formula	symmetry	method	result
CoCaSi2	P21/m, monoclinic	r²SCAN	σ_abs/V for a small spherical nanoparticle in water at λ = 400–700 nm 16 μm²/μm³; σ_abs/V for a small spherical nanoparticle in water at λ = 700–1350 nm 5.6 μm²/μm³
RhLaGeSi	P21/m, monoclinic	r²SCAN	bare intraband plasma frequency ħω_p 2.78 eV; ħω of the lowest plasmon 15.56 eV; solar absorptance at zero transmittance 49 %; T_lum (film thickness 10 nm) 28 %; energy width ΔE of the hyperbolic window 0.00 eV; average interband ε₂ between 800 and 2500 nm 27
MnMg2SrN4	Pmn21, orthorhombic	r²SCAN	average Sr Bader charge 1.50 e; average Mg Bader charge 1.69 e; average Mn Bader charge 1.65 e; average N Bader charge -1.63 e
Mn3Hf2Ge	R-3m, rhombohedral	r²SCAN	reflectance (λ = 450 nm) 49 %; reflectance (λ = 550 nm) 52 %; reflectance (λ = 633 nm) 56 %; reflectance (λ = 650 nm) 57 %
SnAuAg6	Pmm2, orthorhombic	r²SCAN	average Bader volume of Ag 17.3 Å³; average Bader volume of Au 20.5 Å³; average Bader volume of Sn 19.9 Å³
Pr2CeNa3S6	C2/m, monoclinic	r²SCAN+rVV10	VB1–VB2 splitting in the spin channel of the VBM 1.96 eV; ΔE to VB top of opposite spin 1.95 eV
PdPu	Pnma, orthorhombic	r²SCAN	average Pu Bader charge 1.22 e; average Pd Bader charge -1.22 e
Nb3P	I-4	r²SCAN	elastic constant C16 8.0 GPa
Mo6AgS8	R-3, rhombohedral	r²SCAN	principal EFG component Vzz at the Ag site -14.6 ×10²¹ V/m²; EFG asymmetry parameter η at the Ag site 0.00; principal EFG component Vzz at the Mo site 2.19 ×10²¹ V/m²; EFG asymmetry parameter η at the Mo site 0.57; magnitude of the Mo quadrupole coupling constant 1.16 MHz; highest nuclear quadrupole resonance frequency of molybdenum 0.331 MHz
SnInRh3S2	R-3m, rhombohedral	r²SCAN shifted to the HSE06 gap	n(E ⊥ c) at 589 nm 2.69; index of refraction along c at a wavelength of 589 nm 3.22
wolframite-type ReMnO4	P2/c, monoclinic	r²SCAN+U	VB1–VB2 splitting in the spin channel of the VBM 0.07 eV
C28H20N2	P-1, triclinic	r²SCAN+rVV10	C 2p electron count per atom (filled states) 2.8; occupied C 2p band center relative to the valence band maximum -5.29 eV; H 1s electron count per atom (filled states) 0.7; occupied H 1s band center relative to the valence band maximum -6.35 eV; N 2p electron count per atom (filled states) 3.6; occupied N 2p band center relative to the valence band maximum -3.87 eV
PuRa2NaO6	Fm-3m, cubic	r²SCAN	volume 16 Å^3/atom
BiCaLi	P-62m, hexagonal	r²SCAN+rVV10	electron effective mass mn* (density of states) 0.32 m₀; effective density of states in the conduction band at room temperature 4.6e+18 cm^-3; energy separation to the next conduction band 0.54 eV; effective mass of a hole (m*h) 0.36 m₀; valence band DOS mass 0.45 m₀; effective density of states for holes at room temperature 7.5e+18 cm^-3
nickel(II) hexacyanoplatinate(IV)	Fm-3m, cubic	r²SCAN shifted to the HSE06 gap	refractive index in the long-wavelength limit 1.58; high-frequency dielectric constant 2.48; refractive index at 589 nm 1.59; Abbe number Vd 49; energy at which direct absorption first reaches 1 per micrometre 6.13 eV; calculated optical absorption onset relative to Eg 0.02 eV
Remeika phase Sn13Ir4Nd3	Pm-3n, cubic	r²SCAN	electronic density of states N(EF) with SO coupling 0.35 per eV per atom
Ca2PdPt3Sn4	P-4m2	r²SCAN	ρ 9.27 g/cm3
In2MnSbO8	Cmmm, orthorhombic	r²SCAN+U	ε1 at 633 nm 5.4; imaginary part of the dielectric function at 633 nm 0.93
Ba2Mg(BO3)2	R-3m	HSE06	calculated Eg^dir 6.61 eV; calculated band-gap energy (incl. SOC) 6.61 eV
C10H12ClN3O3S	Cc, monoclinic	r²SCAN+rVV10 shifted to the HSE06 gap	energy at which direct absorption first reaches 1 per micrometre 4.88 eV; calculated optical absorption onset relative to Eg 0.00 eV; energy at which direct absorption first reaches 10 per micrometre 4.96 eV; absorption coefficient at 589 nm from direct transitions 0.00 per μm; photovoltaic efficiency limit of a 0.5 μm film from direct optical transitions 0.0 %
PtPd3Y4	Pm, monoclinic	r²SCAN	bulk modulus B0 94 GPa
wilkmanite (trinickel tetraselenide)	C2/m, monoclinic	r²SCAN	ε2^inter(0.5 eV) 67; ε2^inter(0.75 eV) 38; ε2^inter(1 eV) 32; ε2^inter(1.25 eV) 30; ε2^inter(1.5 eV) 29; ε2^inter(2 eV) 18
CrBaCsCl6	P312, trigonal	r²SCAN+U+rVV10	Cl 3p electron count per atom (filled states) 5.6; occupied Cl 3p band center relative to the valence band maximum -1.27 eV
Cu6BaAs4	I4/mmm, tetragonal	r²SCAN	plasma energy 4.32 eV; Fermi-surface rms average of vF 5.47 ×10⁵ m/s; λ × ρ0 14.9 ×10⁻¹⁶ Ω m²; lowest plasma frequency ωp 2.58 eV; maximum plasma energy ħω_p 4.97 eV; resistivity–mean free path product along the best axis 11.4 ×10⁻¹⁶ Ω m²